Computed values

amorphous oxide with a metal composition of In:Ga:Zn = 2:3:1, Zn atom (bonded to 3 O and 1 H; to 4 O without the defect; 1.72 Å from the defect) at an O vacancy with one H 2.0 Å away (charge -1; as H on metal; the missing O was bonded to 1 In and 2 Ga; the metals nearest to the vacant site are In at 1.5 Å, Ga at 2.0 Å, Ga at 2.6 Å, Zn at 3.3 Å and Ga at 3.4 Å) by r²SCAN (remark: such values missed their lab check; a learned potential made the glass; it may ionize in a larger cell; metals trap two of the electrons, and in HSE06 such forms are almost never as stable as charge +1) -> ⁶⁷Zn C_Q 19.2 MHz, EFG asymmetry parameter η 0.72
amorphous ternary oxide containing indium and zinc in a mole ratio of 1 to 1, Zn atom (bonded to 4 O; 3.26 Å from the defect) at an O vacancy (charge 0; the missing O was bonded to 4 In; nearest metals In at 1.4 Å, In at 2.0 Å, In at 2.4 Å, In at 2.5 Å and Zn at 3.3 Å) by LAK on r²SCAN geometries (remark: such values missed their lab check; a learned potential made the glass) -> ⁶⁷Zn C_Q 17.1 MHz
amorphous ternary oxide containing gallium and zinc in a mole ratio of 2 to 1, Zn atom (bonded to 4 O and 1 H; to 4 O without the defect; 1.87 Å from the defect) at an O vacancy with one H 2.5 Å away (charge -1; as H on metal; the missing O was bonded to 2 Ga and 2 Zn; the metals nearest to the vacant site are Zn at 1.6 Å, Ga at 2.1 Å, Ga at 2.2 Å, Zn at 2.4 Å and Ga at 3.6 Å) by r²SCAN (remark: such values missed their lab check; a learned potential made the glass; metals trap two of the electrons) -> ⁶⁷Zn C_Q -14.6 MHz, EFG asymmetry parameter η 0.70
amorphous oxide with a metal composition of In:Ga:Zn = 1:1:2, Zn atom (bonded to 4 O; 3.86 Å from the defect) at interstitial H (charge -1; as H on metal; nearest metals Ga at 1.7 Å, Zn at 2.2 Å, In at 2.2 Å, Zn at 2.8 Å and In at 3.1 Å) by HSE06 on r²SCAN geometries (remark: such values missed their lab check; a learned potential made the glass; usually not the lowest form at this charge) -> ⁶⁷Zn C_Q 26.2 MHz
amorphous ternary oxide containing gallium and zinc in a mole ratio of 1 to 1, Zn atom (bonded to 4 O at 1.97 to 1.98 Å), defect-free, quenched sample 5 by HSE06 on r²SCAN geometries (remark: such values missed their lab check; a learned potential made the glass) -> ⁶⁷Zn C_Q 6.8 MHz
amorphous ternary oxide containing indium and zinc in a mole ratio of 1 to 3, Zn atom (bonded to 4 O; 3.25 Å from the defect) at interstitial H (charge -1; as a hydroxyl; nearest metals Zn at 2.5 Å, Zn at 2.6 Å, Zn at 2.7 Å, Zn at 2.7 Å and Zn at 2.8 Å) by HSE06 on r²SCAN geometries (remark: such values missed their lab check; a learned potential made the glass; it may ionize in a larger cell; metals trap two of the electrons, and in HSE06 such forms are almost never as stable as charge +1; includes a lasting rearrangement of the glass) -> ⁶⁷Zn C_Q -22.9 MHz
amorphous In-Ga-Zn oxide (In:Ga:Zn = 1:2:1), Zn atom (bonded to 4 O at 1.87 to 2.06 Å), defect-free, quenched sample 7 by r²SCAN (remark: such values missed their lab check; a learned potential made the glass) -> ⁶⁷Zn C_Q -20.2 MHz, EFG asymmetry parameter η 0.78
amorphous ternary oxide containing indium and zinc in a mole ratio of 1 to 5, Zn atom (bonded to 4 O at 1.91 to 2.05 Å) (the higher in coupling of 2 such), defect-free, quenched sample 4 by r²SCAN (remark: such values missed their lab check; a learned potential made the glass) -> ⁶⁷Zn C_Q 23.1 MHz, EFG asymmetry parameter η 0.75
amorphous Ga-Zn oxide (Ga:Zn = 1:5), Zn atom (bonded to 4 O; 3.43 Å from the defect) at an O vacancy (charge 0; the missing O was bonded to 1 Ga and 2 Zn; nearest metals Zn at 1.6 Å, Zn at 1.6 Å, Ga at 1.6 Å, Zn at 3.2 Å and Zn at 3.4 Å) by HSE06 on r²SCAN geometries (remark: such values missed their lab check; a learned potential made the glass) -> ⁶⁷Zn C_Q 22.1 MHz
amorphous In-Zn oxide (In:Zn = 1:2), Zn atom (bonded to 5 O at 1.89 to 2.25 Å), defect-free, quenched sample 4 by r²SCAN (remark: such values missed their lab check; a learned potential made the glass) -> ⁶⁷Zn C_Q -31.8 MHz, EFG asymmetry parameter η 0.62
amorphous oxide with a metal composition of In:Ga:Zn = 5:1:3, Zn atom (bonded to 4 O at 1.92 to 2.04 Å) (the 2nd highest in coupling of 3 such), defect-free, quenched sample 5 by r²SCAN (remark: such values missed their lab check; a learned potential made the glass) -> ⁶⁷Zn C_Q 18.6 MHz, EFG asymmetry parameter η 0.22
glassy InGaZnO₄, Zn atom (bonded to 5 O; 3.53 Å from the defect) at an O vacancy with one H 3.4 Å away (charge -1; as H on metal; the missing O was bonded to 3 In and 1 Ga; the metals nearest to the vacant site are Ga at 1.5 Å, Zn at 1.9 Å, Ga at 2.2 Å, Zn at 3.2 Å and Ga at 3.3 Å) by r²SCAN (remark: such values missed their lab check; a learned potential made the glass; metals trap two of the electrons, and in HSE06 such forms are almost never as stable as charge +1) -> ⁶⁷Zn C_Q 28.4 MHz, EFG asymmetry parameter η 0.75